Computed values

BP (space group F-43m) doped with 6.7×10²⁰ cm⁻³ Ge occupying 1.56% of the P sublattice, periodic array of neutral dopants, at the undoped r2SCAN lattice, no spin-orbit coupling / HSE06 on r2SCAN geometries (remark: this method missed its lab check) / computed change in the band gap on doping (between the host-like band edges) -0.129 eV
HfZrO4 (space group P21), interstitial K, an ordered alloy / DD-RSH-CAM (remark: a lower state may be missing; the carriers may be the host's own; this method missed its lab check on levels) / emission width at 300 K (hole capture at charge 0) 0.72 eV
clean Ti(0001), ordered monolayer of the phosphonic acid C18H39O3P (R-PO(OH)2 → RPO3H* + ½ H2, R = octadecyl), 3.85 molecules per nm², 2 per cell / r2SCAN+rVV10 on rev-vdW-DF2 geometries (remark: not checked against measurements; r2SCAN+rVV10's magnetism here may be an artefact; a packing that reacted further is lower, so the layer may not last; without spin, though the layer may be magnetic) / reaction energy per molecule (from the uncoated surface and the gas, negative if favourable) -5.35 eV
CH3 adsorbed on Al-terminated Al3Ti(110) precovered with 17.1 Al per nm², 1.4 nm² cell / optB88-vdW//rev-vdW-DF2 (remark: the same calculation in rev-vdW-DF2 missed its lab check on clean surfaces) / adsorption energy (negative if bound) -2.01 eV / change in adsorption energy from the clean surface (positive if weaker) -0.06 eV
SrZrO<sub>3</sub> perovskite (2 N_O + 1 O vacancy per 8 f.u.), lowest arrangement found, stress-free, space group P1, pseudocubic axes a ≤ b ≤ c, single domain at 0 K and fixed strain / DFT (LDA) (remark: the same calculation in r2SCAN+rVV10 missed its lab check; the cell is polar, so this may be a frozen ferroelectric's response) / mean static permittivity 34.1 / static permittivity along a 33.5 / static permittivity along b 34.1 / static permittivity along c 34.6
clean Ir(111), band of the symmetric C-H stretch of CH2 bonded to C and Zn (one mode per cell) at the reacting site before the step ZnEt* → Zn* + Et* (earlier: ZnEt2 dissociates at its bond to Et), 1.0 nm² cell / rev-vdW-DF2 / mean length of the stretching bonds 1.103 Å
elemental silicon (Si), (Sn<sub>Si</sub> + Te<sub>Si</sub>) complex, net spin 1 μB at charge +1 and 0 μB at charge 0 / DD-r2SCAN (remark: depends on the cell's size; such values missed their lab check) / relaxation energy (charge +1, from the geometry of charge 0) 0.01 eV / Huang Rhys factor (charge +1, from the geometry of charge 0) 0.45 / effective phonon energy (charge +1, along the +1/0 configuration coordinate) 32 meV / relaxation energy (charge 0, from the geometry of charge +1) 0.01 eV / Huang Rhys factor (charge 0, from the geometry of charge +1) 0.44 / effective phonon energy (charge 0, along the +1/0 configuration coordinate) 31 meV
amorphous InGaZnO_x (In/Ga/Zn molar ratio 3/2/1), In atom (bonded to 5 O; 2.73 Å from the defect) at interstitial H (charge +1; as a hydroxyl; nearest metals Ga at 2.5 Å, In at 2.6 Å, In at 2.7 Å, In at 2.8 Å and In at 2.8 Å) / HSE06 on r2SCAN geometries (remark: such values missed their lab check, which had only other elements; a learned potential made the glass; the sign means little, as η is near 1) / quadrupole coupling C_Q of ¹¹⁵In 228 MHz